{"formula": "reaction SiCl* + H* → HCl* + Si* on Co/Si-terminated CoSi(100) precovered with 16.2 Si per nm²", "case": "1.17 nm² cell", "xc": "harmonic transition-state theory on RPBE//rev-vdW-DF2", "remark": "the surface itself rearranges; the layer rearranges into a lower form than its reference; the barrier may be far too high, as the path may not begin at the reactant's lowest pose; the layer is metastable", "log10 of the reverse rate coefficient in s⁻¹ per surface site at 300 °C, for unit coverages of the reacting species": 4.4}
{"formula": "Ru(cyclo-CCHCHCHCH)(C2H5)(CO)2* → Ru(C2H5)(CO)2* + cyclo-CCHCHCHCH* on Ru(0001)", "xc": "harmonic transition-state theory on RPBE//rev-vdW-DF2", "log10 of the reverse rate coefficient in s⁻¹ per surface site at 300 °C, for unit coverages of the reacting species": 3.8}